Calculated properties

ordered MgSe0.5Te0.5 [P3m1], (11-20) face, 13.2 Å film
functional: PBEsol+D3(BJ)
remark: doubtful: it includes the strain energy of another functional's geometry
E_surf: 0.54 J/m²

PtPS [P213], (110) face, 8.2 Å film
functional: DFT-PBEsol
E_surf: 0.82 J/m²

Ca2LaAg2Ge2 [R-3m], (11-20) face, 11.4 Å film
functional: DFT-HSE06
remark: doubtful: it includes the strain energy of another functional's geometry
E_surf: 0.92 J/m²

NbCoGe [Pnma], (100) surface, 9.4 Å film
functional: PET-OMat-S (machine-learned potential)
E_surf: 2.47 J/m²

V5Cr4Zn [P4/mmm], (110) face, 8.2 Å film
functional: MACE-MPA-0 (machine-learned potential)
E_surf: 2.46 J/m²

MgSc2Zn [Fm-3m], (110) surface, 4.8 Å film
functional: DFT-PBEsol
E_surf: 1.17 J/m²

MnFe3Co [Imm2], (010) face, 5.2 Å film
functional: HSEsol
remark: doubtful: it includes the strain energy of another functional's geometry
E_surf: 1.20 J/m²

Ba4SrAu [P21/m], (010) face, 8.4 Å film
functional: DFT-PBEsol
E_surf: 0.37 J/m²